Task: estimate the DFT (r2SCAN) result for an O atom (bonded to 2 In and 2 Zn; 2.43 Å from the defect) at an O vacancy holding two H (charge 0; as two H on metals; the missing O was bonded to 4 Zn; nearest metals Zn at 1.9 Å, Zn at 1.9 Å, Zn at 1.9 Å, Zn at 2.2 Å and Ga at 3.5 Å) in In-Ga-Zn oxide (amorphous, 5:1:6 metal atomic ratio) (remark: not checked against measurements; a learned potential made the glass; with the core hole its sign may differ).
Answer: initial-state chemical shift of the O 1s binding energy from its mean in the defect-free film 0.03 eV and change in the atom's initial-state O 1s binding energy on introducing the defect -0.24 eV